Compound; Space group; Functional; Layer-to-layer distance in the crystal [Å]; Distance of closest approach between atoms of different layers [Å]
HgSbAs; C2/m; r²SCAN+rVV10; 8.60; 3.58
Ba4NiPd; C2/c; r²SCAN+rVV10; 8.92; 4.49
Ba2Al; I4/mmm; r²SCAN+rVV10; 7.56; 4.80
InGa2UCl8; P2/m; r²SCAN+rVV10; 4.82; 3.25
PdTiTe4; P2/m; r²SCAN+rVV10; 6.06; 3.57
Cu2Mg3Cl8; C2/m; r²SCAN+rVV10; 5.84; 3.15
CuSI; C2/m; r²SCAN+rVV10; 9.28; 3.94
AuTe2S; P-1; r²SCAN+rVV10; 8.09; 3.29